First-principles data

Task: estimate the r2SCAN+U result for CoPtO$_{3}$ in R-3.
Answer: calculated density 9.28 g cm⁻³ and E$_{compound}$ − E$_{competing}$ phases 55 meV per atom

Task: estimate the an optimally tuned hybrid with spin-orbit coupling result for ZnTiN2 in P3m1.
Answer: theoretical bandgap 1.80 eV